Calculated properties

| compound | case | method | remark | result |
|---|---|---|---|---|
| CH2CHCH2 adsorbed on Si-terminated NiSi2(111) precovered with 7.8 Si per nm² | 1.15 nm² cell | rev-vdW-DF2 | the surface itself rearranges | shortest C–Si bond length between adsorbate and surface 1.92 angstrom; longest C-H bond length in the adsorbate 1.11 angstrom; r$_{max}$(C–C), adsorbate-internal bonds 1.54 angstrom |
| CH3 adsorbed on Si-terminated C54-TiSi2(111) precovered with 1.7 C6H6 per nm² | 1.82 nm² cell | rev-vdW-DF2 | - | shortest C–Si bond length between adsorbate and surface 1.92 angstrom; longest C-H bond length in the adsorbate 1.12 angstrom |
| SiClCH₂CHCH₂ on the Ni/Si-terminated NiSi(010) surface (b < a < c setting) | - | rev-vdW-DF2 | - | shortest C–Si bond length between adsorbate and surface 1.93 angstrom; shortest Si–Ni bond length between adsorbate and surface 2.32 angstrom; nearest-neighbor distance from adsorbate Si to surface Si 2.43 angstrom; r$_{max}$(C–C), adsorbate-internal bonds 1.54 angstrom; adsorbate C–Si bond length 1.93 angstrom; adsorbate Si–Cl bond length 2.11 angstrom |